Simulation summary

Within HSE06-D3(BJ)//r2SCAN+rVV10 with a CCSD(T) cluster correction, the reaction O-SiHCl2* + H2 → O-SiH2Cl* + HCl (co-reactant's ligand exchange; following O-H* + SiHCl3 → O-SiHCl2* + HCl; the grafted Si is bonded to one O of the surface) on (101)-oriented alpha-cristobalite SiO₂ with a silanol number of 4.9 OH/nm2 (all single silanols) (computational cell spanning 1.63 nm^2) (remark: not checked against measurements) is found to have a reactant adsorption energy (negative if bound) of -0.07 eV, a ΔE_rxn (separated reactants → separated products) of 0.98 eV, a reaction energy ΔE from non-interacting reactants to adsorbed products, desorption not included of 0.80 eV and an E_des of the gas-phase product of 0.19 eV.